First-principles data

cubic Cu (No. 225), atomic S_ads on the (111) face, unreconstructed vicinal (332), close-packed B-type steps (triangular microfacet), terrace width 11.7 Å, one S per 7.6 Å of step length, S at a step site bound to 2 step-edge, 1 step-foot and 2 terrace Cu; PBEsol (remark: converged only to about 0.04 eV); WF shift vs. the pristine surface: 0.13 eV
Ru (P63/mmc), solute Mo on the (0001) surface, unreconstructed, with the A step (close-packed, with a square microfacet), on the vicinal (01-19) surface with terraces 10.5 Å wide on average, between A and B steps in turn, one Mo per 8.1 Å of step, with Mo in place of a top-layer Ru atom at the step's foot; PBEsol (remark: converged only to about 0.04 eV); WF shift vs. the pristine surface: 0.01 eV